Calculated properties

With r2SCAN+rVV10, we obtain for tetragonal (P42/nmc) ZrO2:Al,H with Al at a cation-site fraction of 6.25% and H at an anion-site fraction of 3.12% (fully relaxed Zr30Al2O62H2 supercell, one special quasi-random structure) an effective coordination number (ECN) of Al of 4.0, a mean bond length at Al sites of 1.818 Å, an effective coordination number (ECN) of Zr of 6.5, a mean bond length at Zr sites of 2.140 Å, an effective coordination number (ECN) of O of 3.1 and a mean bond length at O sites of 2.113 Å. With r2SCAN+rVV10, we obtain for ZB Al0.75Sc0.25N:Ti,C (8.33% of cations replaced by Ti, 8.33% of anions by C) (fully relaxed Al32Sc12Ti4C4N44 supercell, one special quasi-random structure) an effective coordination number (ECN) of Al of 4.0, a mean bond length at Al sites of 1.918 Å, an effective coordination number (ECN) of Sc of 4.0, a mean bond length at Sc sites of 2.075 Å, an effective coordination number (ECN) of Ti of 4.0 and a mean bond length at Ti sites of 1.953 Å. With r2SCAN+rVV10, we obtain for (Ca, Zr) co-doped layered hexagonal AlN with 16.7% Ca and 16.7% Zr on the cation sites, layers held flat (-1% biaxial strain relative to the wurtzite phase's (0001) plane, one Al32Ca8Zr8N48 SQS cell) an effective coordination number (ECN) of Al of 3.4, a mean bond length at Al sites of 1.843 Å, an effective coordination number (ECN) of Ca of 4.4, a mean bond length at Ca sites of 2.217 Å, an effective coordination number (ECN) of Zr of 4.1 and a mean bond length at Zr sites of 2.058 Å. With r2SCAN+rVV10, we obtain for Be+Ge co-substituted rocksalt AlN (cation-site fractions: 16.7% Be, 16.7% Ge) (fully relaxed Al32Be8Ge8N48 supercell, one special quasi-random structure) an effective coordination number (ECN) of Al of 5.9, a mean bond length at Al sites of 2.015 Å, an effective coordination number (ECN) of Ge of 5.9, a mean bond length at Ge sites of 1.996 Å, an effective coordination number (ECN) of Be of 3.1 and a mean bond length at Be sites of 1.773 Å.